Computed values

We ran RPBE on Cl at the (11-22)[1-100] symmetric tilt grain boundary in hcp Ru (one solute atom per 0.95 nm²) (remark: only its sign in r2SCAN was checked against measurements) and found that its Rice-Wang change in work of separation per solute atom, solute at its most stable site on either fracture surface (negative if embrittling) is -5.57 eV.
We ran DFT (PBEsol) on H solute atom at the [1-10]-axis Σ3 symmetric tilt CSL boundary on the (111) plane of bcc Mo (one segregated atom for every 0.69 nm² of boundary) (remark: only its sign in r2SCAN was checked against measurements) and found that its Rice-Wang change in work of separation per solute atom, solute at its most stable site on either fracture surface (negative if embrittling) is -0.15 eV.
We ran DFT (PBEsol) on H at the Cu(111)/β-Si3N4(0001) coincidence interface (solute coverage 1 atom per 0.50 nm², 9:1 coincidence cell, 0° rotation, Si3N4 strained -0.3% and -0.3%) (remark: the same calculation in r2SCAN missed its lab check; an idealized interface, with no sites tried inside the Si3N4; the fracture surfaces are metastable; the conductor would break within itself first) and found that its Rice-Wang ΔW_sep per solute, solute retained on the cleaved Cu surface (< 0 embrittling) is -0.71 eV.
When Ti at the coincidence interface of Mo(110) with Ti-terminated TiN(111) (solute coverage 1 atom per 0.98 nm², 14:13 coincidence cell, 0.8° rotation, TiN strained 0.2% and -2.7%) is calculated with RPBE (remark: the same calculation in r2SCAN missed its lab check; an idealized interface, with no sites tried inside the TiN), the Rice-Wang embrittlement energy per solute atom, signed negative for embrittlers and positive for cohesion enhancers, solute ending up on the TiN fracture surface is 1.33 eV.
When Mo-site Cl at the symmetric tilt grain boundary with (103) boundary plane and [010] tilt axis in C11b MoSi2 (one segregated atom for every 0.99 nm² of boundary) is calculated with DFT (PBEsol) (remark: not checked against measurements), the Rice-Wang change in work of separation per solute atom, solute at its most stable site on either fracture surface (negative if embrittling) is -5.39 eV.
We ran r2SCAN meta-GGA on P substituting for Si at the (103)[010] symmetric tilt grain boundary in C11b WSi2 (one solute atom per 1.00 nm²) (remark: not checked against measurements) and found that its Rice-Wang change in work of separation per solute atom, solute at its most stable site on either fracture surface (negative if embrittling) is -0.93 eV, its solute-induced change in work of separation, with the solute at its most stable site on either fracture surface is -0.15 J/m² and its free-surface segregation energy ΔE_seg^FS in WSi2, relative to the solute on a substitutional bulk site, for the most stable site on either fracture surface (negative = segregation favored) is -1.11 eV.
We ran r2SCAN meta-GGA on Mg substituting for Ru at the Σ5 (310)[001] symmetric tilt grain boundary in CsCl-type RuAl (one solute atom per 0.84 nm²) (remark: not checked against measurements) and found that its Rice-Wang change in work of separation per solute atom, solute at its most stable site on either fracture surface (negative if embrittling) is -1.34 eV, its solute-induced change in work of separation, with the solute at its most stable site on either fracture surface is -0.25 J/m² and its free-surface segregation energy ΔE_seg^FS in RuAl, relative to the solute on a substitutional bulk site, for the most stable site on either fracture surface (negative = segregation favored) is -2.41 eV.
We ran r2SCAN meta-GGA on silver at the Σ17 (410)[001] symmetric tilt boundary in face-centered cubic copper (one segregated atom for every 0.79 nm² of boundary) (remark: only its sign was checked against measurements) and found that its free-surface minus interface segregation energy per solute atom (Rice-Wang, negative = embrittling), with the solute at its as-cleaved surface site is 0.15 eV and its ΔW_sep per unit area, no solute redistribution after cleavage is 0.03 J/m².
When Ni-doped Rh Σ5 (210)[001] symmetric tilt grain boundary (fcc) (one segregated atom for every 0.81 nm² of boundary) is calculated with DFT (PBEsol) (remark: only its sign in r2SCAN was checked against measurements), the free-surface minus interface segregation energy per solute atom (Rice-Wang, negative = embrittling), with the solute at its as-cleaved surface site is 0.21 eV.
When C at the Rh(111)/bilayer graphene coincidence interface (area per solute 0.81 nm², commensurate at 13:16 surface cells, twist angle of 13.9°, in-plane strains of -1.6% and -1.6% in the graphene) is calculated with r2SCAN+rVV10 (remark: the same calculation in r2SCAN missed its lab check; an idealized interface, with no sites tried inside the graphene; the host has moments that may be an artifact; may not be fully relaxed), the Rice-Wang strengthening energy η per solute atom (η < 0 for embrittlement, solute on the graphene side after separation) is 5.87 eV and the change in the work of separation per area (solute on the graphene fracture surface) is 1.16 J/m².
We ran RPBE on Si at the coincidence interface of Ir(111) with Si-terminated 3C-SiC(111) (solute coverage 1 atom per 0.77 nm², 4:3 coincidence cell, 30° rotation, SiC strained 1.9% and 1.9%) (remark: the same calculation in r2SCAN missed its lab check; an idealized interface, with no sites tried inside the SiC; the conductor would break within itself first) and found that its Rice-Wang ΔW_sep per solute, solute retained on the cleaved Ir surface (< 0 embrittling) is -0.29 eV.
When hydrogen incorporated interstitially at the coincidence phase boundary between (111)-oriented Al3Sc and N-terminated, (111)-oriented TiN (solute coverage 1 atom per 0.87 nm², 1:4 coincidence cell, 0° rotation, TiN strained -3.4% and -3.4%) is calculated with RPBE (remark: the same calculation in r2SCAN missed its lab check; an idealized interface, with no sites tried inside the TiN; the conductor would break within itself first), the Rice-Wang embrittlement energy per solute atom, signed negative for embrittlers and positive for cohesion enhancers, solute ending up on the Al3Sc fracture surface is -0.37 eV.
We ran r2SCAN meta-GGA on Cl substituting for Si at the coincidence interface of C54 TiSi2(001) with Ti-terminated TiN(111) (one solute atom per 1.38 nm², matched at 7:19 surface cells, rotated by 4.2°, TiN strained by -3.1% and -3.6%, with a the shortest axis and c the longest) (remark: this method missed its lab check; an idealized interface, with no sites tried inside the TiN; may not be fully relaxed; the host has moments that may be an artifact; the interface was relaxed in a higher electronic state; the fracture surfaces are metastable; the conductor would break within itself first) and found that its Rice-Wang embrittlement energy per solute atom, signed negative for embrittlers and positive for cohesion enhancers, solute ending up on the TiN fracture surface is -2.73 eV and its ΔW_sep (solute on the TiN fracture surface) is -0.32 J/m².
When the O interstitial at the coincidence-lattice interface between tetragonal MoSi2(110) and Si-terminated 3C-SiC(111) (solute coverage 1 atom per 0.71 nm², 4:9 coincidence cell, 0.1° rotation, SiC strained -2% and -2.3%) is calculated with r2SCAN meta-GGA (remark: this method missed its lab check; an idealized interface, with no sites tried inside the SiC), the Rice-Wang embrittlement energy per solute atom, signed negative for embrittlers and positive for cohesion enhancers, solute ending up on the MoSi2 fracture surface is -0.13 eV and the ΔW_sep (solute on the MoSi2 fracture surface) is -0.03 J/m².
We ran RPBE on Al-site Ag at the symmetric tilt grain boundary with (101) boundary plane and [010] tilt axis in θ-CuAl2 (one segregated atom for every 0.92 nm² of boundary) (remark: not checked against measurements; a lower structure of the clean boundary exists) and found that its Rice-Wang change in work of separation per solute atom, solute at its most stable site on either fracture surface (negative if embrittling) is 0.01 eV.
When Mo-for-Si substitution at the (110) twin interface in MnP-type NiSi (one segregated atom for every 0.68 nm² of boundary) is calculated with RPBE (remark: not checked against measurements; the fracture surfaces are metastable), the Rice-Wang change in work of separation per solute atom, solute at its most stable site on either fracture surface (negative if embrittling) is -0.22 eV.
We ran RPBE on Si at the Mo(110)/β-Si3N4(0001) coincidence interface (solute coverage 1 atom per 1.05 nm², 15:2 coincidence cell, 19.5° rotation, Si3N4 strained 3.6% and 1.5%) (remark: the same calculation in r2SCAN missed its lab check; an idealized interface, with no sites tried inside the Si3N4; the fracture surfaces are metastable; includes a transfer of charge that parted faces wouldn't have) and found that its Rice-Wang embrittlement energy per solute atom, signed negative for embrittlers and positive for cohesion enhancers, solute ending up on the Si3N4 fracture surface is 0.12 eV.
We ran RPBE on Co at the coincidence-type interphase boundary between (111)-oriented Cu and (0001)-oriented, Ta-terminated trigonal Ta2N (solute coverage 1 atom per 0.72 nm², 13:9 coincidence cell, 13.9° rotation, Ta2N strained -1.2% and -1.2%) (remark: the same calculation in r2SCAN missed its lab check; an idealized interface, with no sites tried inside the Ta2N; the conductor would break within itself first) and found that its Rice-Wang ΔW_sep per solute, solute retained on the cleaved Cu surface (< 0 embrittling) is 0.38 eV.
When O segregated to the coincidence interface between Ru(0001) and TiN(001) (solute coverage 1 atom per 1.01 nm², 16:11 coincidence cell, 4.3° rotation, TiN strained 3.1% and -0.2%) is calculated with DFT (PBEsol) (remark: the same calculation in r2SCAN missed its lab check; an idealized interface, with no sites tried inside the TiN), the Rice-Wang embrittlement energy per solute atom, signed negative for embrittlers and positive for cohesion enhancers, solute ending up on the TiN fracture surface is -1.73 eV.
We ran r2SCAN meta-GGA on interstitial F at the coincidence interface of NiAl(110) with Ta-terminated WC-type TaN(0001) (solute coverage 1 atom per 1.51 nm², 13:20 coincidence cell, 16.1° rotation, TaN strained 1.5% and -0.6%) (remark: this method missed its lab check; an idealized interface, with no sites tried inside the TaN; the host has moments that may be an artifact; the conductor would break within itself first) and found that its Rice-Wang embrittlement energy per solute atom, signed negative for embrittlers and positive for cohesion enhancers, solute ending up on the NiAl fracture surface is -2.35 eV and its ΔW_sep (solute on the NiAl fracture surface) is -0.25 J/m².
When interfacial F at coincident Mo(110)/w-AlN(000-1) (N-terminated) (solute coverage 1 atom per 0.84 nm², 6:5 coincidence cell, 19.5° rotation, AlN strained 1.4% and -0.6%) is calculated with RPBE (remark: the same calculation in r2SCAN missed its lab check; an idealized interface, with no sites tried inside the AlN; a lower, rearranged form isn't counted; a lower, rearranged form on a fracture surface isn't counted; includes a transfer of charge that parted faces wouldn't have), the Rice-Wang embrittlement energy per solute atom, signed negative for embrittlers and positive for cohesion enhancers, solute ending up on the AlN fracture surface is -0.70 eV.
We ran r2SCAN meta-GGA on interfacial Zr in the Cu(111)/Ta-TaN(0001) coincidence interface (Ta-terminated TaN, WC structure type) (solute coverage 1 atom per 0.66 nm², 4:3 coincidence cell, 30° rotation, TaN strained -0.6% and -0.6%) (remark: this method missed its lab check; an idealized interface, with no sites tried inside the TaN; the host has moments that may be an artifact; the conductor would break within itself first) and found that its Rice-Wang embrittlement energy per solute atom, signed negative for embrittlers and positive for cohesion enhancers, solute ending up on the TaN fracture surface is -0.42 eV and its ΔW_sep (solute on the TaN fracture surface) is -0.10 J/m².
When P substituting for Si at the Σ3 (112)[1-10] symmetric tilt boundary in fluorite CoSi2 (one segregated atom for every 1.04 nm² of boundary) is calculated with r2SCAN meta-GGA (remark: not checked against measurements; the fracture surfaces are metastable), the Rice-Wang change in work of separation per solute atom, solute at its most stable site on either fracture surface (negative if embrittling) is -0.73 eV, the solute-induced change in work of separation, with the solute at its most stable site on either fracture surface is -0.11 J/m² and the free-surface segregation energy ΔE_seg^FS in CoSi2, relative to the solute on a substitutional bulk site, for the most stable site on either fracture surface (negative = segregation favored) is -0.76 eV.
We ran rev-vdW-DF2 on Co at the Cu(111)/bilayer graphene coincidence interface (area per solute 0.66 nm², commensurate at 12:13 surface cells, twist angle of 16.1°, in-plane strains of -1.5% and -1.5% in the graphene) (remark: the same calculation in r2SCAN missed its lab check; an idealized interface, with no sites tried inside the graphene) and found that its Rice-Wang strengthening energy η per solute atom (η < 0 for embrittlement, solute on the graphene side after separation) is 3.61 eV.
When As substituting for Si at the (011) twin boundary in C54 TiSi2 (one solute atom per 1.13 nm², with a the shortest axis and c the longest) is calculated with RPBE (remark: not checked against measurements), the Rice-Wang change in work of separation per solute atom, solute at its most stable site on either fracture surface (negative if embrittling) is -1.06 eV.
We ran DFT (PBEsol) on S at the Ir Σ3 (111)[1-10] symmetric tilt GB (fcc) (one segregated atom for every 0.77 nm² of boundary) (remark: only its sign in r2SCAN was checked against measurements) and found that its free-surface minus interface segregation energy per solute atom (Rice-Wang, negative = embrittling), with the solute at its as-cleaved surface site is -2.70 eV.
When S substituting for Al at the Σ3 (111)[1-10] symmetric tilt grain boundary in CsCl-type IrAl (one solute atom per 0.62 nm²) is calculated with DFT (PBEsol) (remark: not checked against measurements; the fracture surfaces are metastable), the free-surface minus interface segregation energy per solute atom (Rice-Wang, negative = embrittling), with the solute at its as-cleaved surface site is -2.04 eV.
We ran RPBE on C substituting for Si at the coincidence interface of Si-terminated CoSi2(111) with Ru(0001) (one solute atom per 0.86 nm², matched at 7:13 surface cells, rotated by 5.2°, Ru strained by 2% and 2%) (remark: the same calculation in r2SCAN missed its lab check; an idealized interface, with no sites tried inside the Ru; the conductor would break within itself first) and found that its Rice-Wang ΔW_sep per solute, solute retained on the cleaved Ru surface (< 0 embrittling) is -0.72 eV.
We ran RPBE on C (interstitial) at the CoSi2(111)∥Ti(0001) coincidence interface (CoSi2 termination: Si) (Γ = 1/0.86 atoms/nm², 7:12 interface supercell, twisted by 10.9°, Ti lattice strained -2.2% and -2.2%) (remark: the same calculation in r2SCAN missed its lab check; an idealized interface, with no sites tried inside the Ti; the partner has distorted; the fracture surfaces are metastable; the interface was relaxed in a higher electronic state; the conductor would break within itself first) and found that its Rice-Wang ΔW_sep per solute, solute retained on the cleaved Ti surface (< 0 embrittling) is 0.34 eV.
When substitutional Cu on the Al site at the Σ3 (112)[1-10] symmetric tilt grain boundary of CsCl-type NiAl (one segregated atom for every 0.80 nm² of boundary) is calculated with r2SCAN meta-GGA (remark: not checked against measurements), the Rice-Wang change in work of separation per solute atom, solute at its most stable site on either fracture surface (negative if embrittling) is 0.20 eV, the solute-induced change in work of separation, with the solute at its most stable site on either fracture surface is 0.04 J/m² and the free-surface segregation energy ΔE_seg^FS in NiAl, relative to the solute on a substitutional bulk site, for the most stable site on either fracture surface (negative = segregation favored) is -0.14 eV.
We ran r2SCAN meta-GGA on Cl at the coincidence heterointerface of Rh(111) on Si-terminated 3C-SiC(111) (solute coverage 1 atom per 0.75 nm², 4:3 coincidence cell, 30° rotation, SiC strained 0.7% and 0.7%) (remark: this method missed its lab check; an idealized interface, with no sites tried inside the SiC; the conductor would break within itself first; includes a transfer of charge that parted faces wouldn't have) and found that its Rice-Wang embrittlement energy per solute atom, signed negative for embrittlers and positive for cohesion enhancers, solute ending up on the SiC fracture surface is -4.97 eV and its ΔW_sep (solute on the SiC fracture surface) is -1.06 J/m².
We ran RPBE on O at the Ir(111)/TiN(111) coincidence interface with N-terminated TiN (solute coverage 1 atom per 1.02 nm², 16:13 coincidence cell, 13.9° rotation, TiN strained 0.8% and 0.8%) (remark: the same calculation in r2SCAN missed its lab check; an idealized interface, with no sites tried inside the TiN) and found that its Rice-Wang ΔW_sep per solute, solute retained on the cleaved Ir surface (< 0 embrittling) is -2.46 eV.